First-principles data

Calculations on gaseous iPrCp (name: isopropylcyclopentadienyl radical) with PBE0-D3(BJ)//ωB97X-D3(BJ) (remark: this method's mean absolute error is over its lab check's limit) yield an adiabatic electron affinity (AEA) of 1.65 eV. Calculations on MoCl5 adsorbed on a full inhibitor layer of benzotriazole (bound by benzotriazole + OH* → C6H4N3* + H2O; 2.1 per nm²) on a-SiO2 (4.1 OH/nm²) (supercell area 1.45 nm², p_gas = 10 Pa) with transition-state theory on HSE06-D3(BJ)//r2SCAN+rVV10 (remark: not checked against measurements; one patch of a glass that a learned potential made; the slab has a lower form; with estimated vibrations) yield a log10 of the equilibrium fractional coverage of the molecular (non-dissociated) precursor state at 400 °C, ignoring its reactions of -5.8. With DD-r2SCAN, we obtain for Os incorporated on the Ga sublattice (OsGa) in GaN (total magnetic moment 0 μB for q = +1 and 1 μB for q = 0) (remark: such barriers missed their lab check, and real ones can be far lower) a classical electron-capture energy barrier from the crossing of the configuration-coordinate curves, initial charge +1 of 0.00 eV, a Marcus-theory energy barrier to electron capture, initial charge +1 of 0.00 eV, a classical hole capture barrier at charge 0 from the configuration coordinate diagram of 2.34 eV and a Marcus barrier for valence-band hole capture by the 0 charge state of 2.16 eV. Calculations on RhAl(110) with a mixed Al/Rh surface termination, covered by an acac adlayer (1.77 nm² cell, acac: acetylacetonate) with rev-vdW-DF2 yield a work function at a coverage of 4.0 per nm² of 3.18 eV, an average net Bader charge on each adsorbate at 4.0 nm^-2 of -0.94 e, a work function at a coverage of 4.5 per nm² of 3.55 eV and an average net Bader charge on each adsorbate at 4.5 nm^-2 of -0.91 e.